Computed values

Calculations on the P-B pair (PSi–BSi) in alpha-quartz silicon(IV) oxide (charge +1, spin 1/2, about C1 symmetry, nucleus: O with 2 Si at 1.61 to 1.62 Å, 4.47 Å from the atom with the most spin) with DFT-HSE06 yield a ¹⁷O A_iso of -4.93 MHz, an anisotropic ¹⁷O hyperfine coupling constant b (A∥ = a + 2b) of -4.02 MHz, an eQV_zz/h at the ¹⁷O nucleus of -5.42 MHz, an asymmetry parameter η of 0.12, an integrated spin magnetization in the atom's Voronoi volume of 0.021 electrons and a Ns↑ − Ns↓ in the atom's PAW sphere of 0.001 electrons.